amorphous HfO2 with 6.7 OH per nm², reaction O-H* + HfCp(NMe2)3 → O-Hf(C5H5)(NMe2)2* + HNMe2 (HfCp(NMe2)3 = (cyclopentadienyl)tris(dimethylamido)hafnium) at a full inhibitor layer of 1-hexyne (bound by BuCCH + OH* → C6H9* + H2O; 5.0 per nm²), 1.19 nm² cell | ωB97M-V//r2SCAN+rVV10 (remark: not checked against measurements; from a constrained structure, not a true saddle; one patch of a glass that a learned potential made) | apparent activation energy relative to the separated reactants 6.75 eV | activation energy from the adsorbed state 7.71 eV | shift of the transition-state energy by the inhibitor, inhibited less uninhibited surface, each at its best site 8.56 eV
clean W(110) surface, reaction MoO2Cl2 → MoO2Cl* + Cl* at a full inhibitor layer of butanethiol (bound by BuSH → C4H9S* + ½ H2; 6.1 per nm²), surface cell area 1.48 nm² | rev-vdW-DF2//r2SCAN+rVV10 (remark: not checked against measurements; the inhibitors move aside, over an unknown barrier; the top may be a constrained point on the way into the layer) | apparent activation energy relative to the separated reactants 2.15 eV
methylated a-SiO₂ (SiOCH model) with 2.8 Si-CH₃ and 1.4 OH per nm², reaction [C7H18NO2Si]* + Ru(tmm)(CO)3 → [C7H18NO2Si]Ru(tmm)(CO)2* + CO (Ru(tmm)(CO)3 = tricarbonyl(trimethylenemethane)ruthenium) at a full inhibitor layer of (3-aminopropyl)triethoxysilane (bound by APTES + H* → SiC7H18NO2* + C2H6O; 0.7 per nm²), surface cell area 1.45 nm² | rev-vdW-DF2//r2SCAN+rVV10 (remark: not checked against measurements; an unconfirmed saddle; one patch of a glass that a learned potential made; the slab may have a lower form) | apparent activation energy relative to the separated reactants 1.22 eV | activation energy from the adsorbed state 1.82 eV
clean Cu(111) surface, reaction [C6H6N]* + Si(NCO)4 → NCO* + [C6H6N]Si(NCO)3 at a full inhibitor layer of aniline (bound by aniline → C6H6N* + ½ H2; 5.4 per nm²), less one molecule per cell,, surface cell area 1.48 nm² | optB88-vdW//r2SCAN+rVV10 (remark: not checked against measurements; a higher saddle may lie on the way; a lower path may exist; an inhibitor lifts off the surface, over an unknown barrier; an unconfirmed saddle; its electronic state is in doubt; the true top may be higher) | apparent activation energy relative to the separated reactants 0.50 eV | activation energy from the adsorbed state 1.11 eV